Calculations on a 2D sheet of HfZrO4 (space group C2/m, no. 12) (2-layer stack) with rev-vdW-DF2 yield a cleavage energy Ecl of 0.31 J m-2. With MACE-MPA-0 (machine-learned potential), we obtain for the TiMoGe2Si2 (100) surface (space group C2, no. 5) (slab thickness = 4.2 Å) a γ_surf of 1.31 J m-2. Calculations on a sheet of ScGe2SbS5 (space group P3m1) (1 layer) with SevenNet-0 (machine-learned potential) (remark: doubtful: it includes the strain energy of another functional's geometry) yield an E_f of -0.63 eV atom⁻¹. Calculations on the α-Sn (110) surface (H-terminated 11.8 Å slab) with AM05 yield a surface formation energy with respect to the bulk and H2 molecules of 0.367 J m-2.